First-principles data

hybrid DFT (HSE06) predicts that a neutral Sr vacancy (V_{Sr}) in SrFe2P4 (I4/mmm, tetragonal) (28-atom simulation cell) has a density of states within about 0.4 eV of the Fermi energy of 0.401 states/eV per atom.

r2SCAN+rVV10 predicts that Y2ScNiZn2 (P2/m, monoclinic) has an atomic volume of 19.9 Å^3/atom.

DFT (r2SCAN) gives TiTa4NbGe3 (R3, rhombohedral) a heat of formation of 0.01 eV per atom.

DFT-PBEsol gives the neutral Se self-interstitial (Se_{i}) in Y4TeSe2 (R-3m, rhombohedral) (28-atom simulation cell) a density of states within about 0.4 eV of the Fermi energy of 0.474 states/eV per atom.

LAK predicts that the (110) LiCN surface (Pnma, orthorhombic) (10.1-Å-thick slab) (remark: doubtful: it includes the strain energy of another functional's geometry) has a surface energy σ of 0.28 J/m^2.

LDA (VWN) gives the (100) Ti4N3 surface (I4/mmm, tetragonal) (10.4-Å-thick slab) a density of states within about 0.2 eV of the Fermi energy of 0.610 states/eV per atom.

r2SCAN+D3(BJ) gives the neutral H interstitial (H_{i}) in Hf4C3S (R-3m, rhombohedral) (32-atom simulation cell) a density of states within about 0.4 eV of the Fermi energy of 0.235 states/eV per atom.

DFT-PBEsol predicts that Zr3Hf3Ge2P (P-62m, hexagonal) has a density of states within about 0.4 eV of the Fermi energy of 0.395 states/eV per atom.

MEAM (force field) predicts that PdNi4 (C2/m, monoclinic) has a bulk modulus B0 of 187 GPa.

PET-OMat-S (machine-learned potential) gives a neutral Nb vacancy in Ta2NbWS8 (P3m1) (48-atom cell, from the pure elements) (remark: doubtful: it includes the strain energy of another functional's geometry) a formation energy of 5.64 eV.

r2SCANh+SOC predicts that Te replacing S (Te_{S}) (site 1 of 3) in Cd2Hg2S3Se (Pm, monoclinic) (1 in every 12 substituted) has a calculated width of the largest electronic gap close to EF of 0.853 eV and a calculated energy gap between occupied and unoccupied states of 0.853 eV.

hybrid DFT (HSE06) predicts that a neutral Ge vacancy (V_{Ge}) (site 3 of 3) in SrGe2O5 (P-1, triclinic) (48-atom simulation cell) has a calculated energy gap between occupied and unoccupied states of 2.334 eV, a total spin magnetic moment of the cell of 2 Bohr magnetons and a highest spin moment of any atom of 0.741 Bohr magnetons.